amorphous SiO2 with 4.1 OH per nm², reaction [C5H13O2Si]* + Ru(tmm)(CO)3 → [C5H13O2Si]Ru(tmm)(CO)2* + CO (Ru(tmm)(CO)3 = tricarbonyl(trimethylenemethane)ruthenium) at a full inhibitor layer of trimethoxy(propyl)silane (bound by Si(nPr)(OMe)3 + H* → SiC5H13O2* + CH4O; 2.8 per nm²), less one molecule per cell,, 1.45 nm² cell by r2SCAN+rVV10 (remark: an unconfirmed saddle; one patch of a glass that a learned potential made; the slab has a lower form) → q_Bader of the reacting O atom at the transition state -1.42 e, q_Bader of the reacting Ru atom at the transition state 0.88 e, q_Bader of the reacting C atom at the transition state 1.14 e